First-principles data

Within r2SCAN+rVV10, an S atom (in C2H5S; bonded to C, and to 2 In of the surface) of the adsorbed product of the step OH* + EtSH → SEt* + H2O on hydroxyl-terminated bixbyite In2O3(111) with 3.4 bridging OH groups per square nanometer (areal coverage of 0.56 per square nanometer) (remark: the product may have lower forms) is found to have a bond length S-C of 1.84 Å, a shortest bond length S-In (to the surface) of 2.66 Å, a longest bond length S-In (to the surface) of 2.69 Å and a height above the adsorbate-free surface's top heavy atom of 0.5 Å.
Within r2SCAN+rVV10, an S atom (bonded to C, and to Ru and Al of the surface) of intact adsorbed COS on bare (110) face of RuAl (areal coverage of 1.00 per square nanometer) (remark: at best metastable, as a reacted form is lower) is found to have a bond length S-C of 1.81 Å, a bond length S-Ru (to the surface) of 2.41 Å, a bond length S-Al (to the surface) of 2.45 Å and a height above the adsorbate-free surface's top heavy atom of 2.1 Å.
Within r2SCAN+rVV10, an S atom (in C4H4S; bonded to C, and to 2 Ru of the surface) of reacted thiophene (rearranged) on adsorbate-free Ru(0001) (areal coverage of 0.99 per square nanometer) (remark: other products may be lower) is found to have a bond length S-C of 1.79 Å, a shortest bond length S-Ru (to the surface) of 2.32 Å, a longest bond length S-Ru (to the surface) of 2.35 Å and a height above the adsorbate-free surface's top heavy atom of 2.0 Å.
An S atom (in CH3S; bonded to C, and to 3 Mo of the surface) of reacted MeSH (split into CH3S (on Mo) and H (on Mo)) on adsorbate-free Mo(110) (areal coverage of 0.89 per square nanometer) was studied in r2SCAN+rVV10 (remark: other products may be lower), where its bond length S-C equals 1.83 Å, its shortest bond length S-Mo (to the surface) equals 2.41 Å, its longest bond length S-Mo (to the surface) equals 2.46 Å and its height above the adsorbate-free surface's top heavy atom equals 1.8 Å.
An S atom (bonded to C) of gaseous carbonyl sulfide (COS) (isolated molecule) was studied in r2SCAN+rVV10, where its bond length S-C equals 1.56 Å.
An S atom (in C2H5S; bonded to C, and to Hf of the surface; accepting an H bond from O) of reacted EtSH (split into C2H5S (on Hf) and H (on O)) on HfO2(-111) (monoclinic, clean surface) (areal coverage of 0.76 per square nanometer) was studied in r2SCAN+rVV10 (remark: other products may be lower), where its bond length S-C equals 1.83 Å, its bond length S-Hf (to the surface) equals 2.56 Å, its hydrogen-bond length from H to its acceptor (accepted from O) equals 2.54 Å and its height above the adsorbate-free surface's top heavy atom equals 1.0 Å.
An S atom (bonded to 2 C, and to Ni of the surface) of intact adsorbed thiophene on bare (110) face of NiAl (areal coverage of 1.08 per square nanometer) was studied in r2SCAN+rVV10, where its bond length S-C equals 1.83 Å, its bond length S-Ni (to the surface) equals 2.20 Å and its height above the adsorbate-free surface's top heavy atom equals 2.0 Å.